calcite-type zinc(II) carbonate
functional: DFT-PBEsol
electron effective mass: 0.67 m_e